DFT results

DFT-LDA gives vacancy-compensated Ga-doped Pca2₁ ZrO₂, Ga on 6.25% of cation sites and vacancies on 1.56% of O sites (film orientation (001), biaxial strain +3%, alloy model: one Zr₃₀Ga₂O₆₃ SQS, domain state: single, tensor axes: 1 = long axis, 3 = P direction from the fluorite reference) (remark: not checked against measurements) an effective piezoelectric coefficient d33,f of a clamped film along the film normal of -6.74 pm/V.